Q: What does PBEsol give for CoRh in P6̄m2, #187?
A: The magnetic moment is 1.2 μB per atom.